Computed values

W on Ga's site with added H near the interface of amorphous Al2O3 on β-Ga2O3(-201), 2.3 Å into the β-Ga2O3 from interface 1 / HSE06 (remark: one site in one model; this method missed its lab check) / isotropic W-183 hyperfine coupling of the atom with the most spin (charge state 0) -166.4 MHz
single interstitial Ir atom in a-TiO2, charge +2, Fermi level at mid-gap, mean over cells' lowest sites / PBEsol on r2SCAN geometries (remark: not checked against measurements; a learned potential made the glass) / solution energy (against bulk Ir) 1.40 eV / solution energy (against a free Ir atom) -6.97 eV
non-crystalline Ga-Zn oxide of metal composition Ga:Zn = 2:1, Ga atom (neighbours O at 1.87, 1.87 and 1.93 Å; H at 1.55 Å; nearest metal Zn at 2.80 Å; 1.55 Å from the defect) at an O vacancy holding two H (charge 0; as two H on metals; the missing O was bonded to 2 Ga and 1 Zn; nearest metals Ga at 1.7 Å, Ga at 1.9 Å, Zn at 2.0 Å, Zn at 3.0 Å and Ga at 3.1 Å) / HSE06 on r2SCAN geometries (remark: such values missed their lab check; a learned potential made the glass) / quadrupole coupling C_Q of ⁷¹Ga -25.5 MHz / field-gradient asymmetry η 0.26
clean monoclinic ZrO2(001) surface, C atom (in C2H5O; bonded to 3 H and C) of reacted EtOH (split into C2H5O (on Zr) and H (on O)), coverage 0.93 per nm² / HSE06 ΔSCF on r2SCAN+rVV10 geometries (remark: not checked against measurements; the surface is metastable, as it has a lower form; other products may be lower) / core-level C 1s binding-energy shift (relative to C bonded to 3 H and C in gaseous EtOH) -0.69 eV